Computed values

DFT (PBEsol) gives Co₂NiSi₆ (space group I4/mmm) (+1.2% biaxial strain in the (001) plane) a volume of 12.7 Å³/atom.
DFT-LDA gives ordered Ga₀.₅Al₀.₅N (space group Cm) a volume of 10.7 Å³/atom.